{"formula": "monoclinic Tl2ZnV3F12", "sg": "C2/m, monoclinic", "xc": "r2SCAN+U", "spin polarisation of current [%]": 100}
{"formula": "trigonal CaPuTe2", "sg": "P-3m1, trigonal", "xc": "r2SCAN+rVV10", "spin polarisation of current [%]": -38}
{"formula": "rhombohedral Rb3CrNp3Se8", "sg": "R-3m, rhombohedral", "xc": "r2SCAN+rVV10", "spin polarisation of current [%]": 100}
{"formula": "orthorhombic SrCoN", "sg": "Pnma, orthorhombic", "xc": "DFT (r2SCAN)", "spin polarisation of current [%]": -12}
{"formula": "monoclinic CeYC2Br2", "sg": "Cm, monoclinic", "xc": "r2SCAN+rVV10", "spin polarisation of current [%]": -72}
{"formula": "CsHg2Np3Cl12", "sg": "C2/m", "xc": "r2SCAN+U", "spin polarisation of current [%]": 100}
{"formula": "monoclinic Ce2CuS4", "sg": "P2_1/m, monoclinic", "xc": "DFT (r2SCAN)", "spin polarisation of current [%]": 1}
{"formula": "triclinic Na2Ni(CO3)(PO4)", "sg": "P1, triclinic", "xc": "r2SCAN+U", "spin polarisation of current [%]": 100}
{"formula": "trigonal BaMnP2Se8", "sg": "P-3, trigonal", "xc": "r2SCAN+rVV10", "spin polarisation of current [%]": 97}
{"formula": "tetragonal Sr2IrO4", "sg": "I4_1/acd, tetragonal", "xc": "DFT (r2SCAN)", "spin polarisation of current [%]": -99}
{"formula": "monoclinic K3MnPu2Se6", "sg": "C2/m, monoclinic", "xc": "r2SCAN+rVV10", "spin polarisation of current [%]": 100}
{"formula": "hexagonal VMo3Se8", "sg": "P-6m2, hexagonal", "xc": "r2SCAN+rVV10", "spin polarisation of current [%]": -39}
{"formula": "Cs3NaU2S6", "sg": "C2/m", "xc": "r2SCAN+rVV10", "spin polarisation of current [%]": 100}
{"formula": "orthorhombic NaW2O2Cl6", "sg": "Imm2, orthorhombic", "xc": "r2SCAN+U+rVV10", "spin polarisation of current [%]": 20}
{"formula": "tetragonal Ba3Ru2O7", "sg": "I4/mmm, tetragonal", "xc": "DFT (r2SCAN)", "spin polarisation of current [%]": -59}
{"formula": "triclinic RbCe2Br8", "sg": "P-1, triclinic", "xc": "r2SCAN+U", "spin polarisation of current [%]": 100}